With HSE06, we obtain for Mo1 O6 Ta1 V1 (101) [P-42_1m, No. 113] (film thickness 8.3 Å) a VBM depth below vacuum of 5.25 eV.
Calculations on Mg1 S4 Zn3 [P3m1, No. 156] with r2SCAN yield an a of 3.853 angstrom and a lattice constant c of 25.28 angstrom.
Calculations on the (11-20) surface of Ca2NBr [R-3m] (5.5 Å film) with r2SCAN yield a VBM depth below vacuum of 2.91 eV.
Calculations on neutral Mn_i in sodium manganese silicate [Pc, No. 7] (supercell of 32 atoms) with DD-r2SCANH (remark: doubtful) yield a theoretical max. energy gap near EF of 2.090 eV.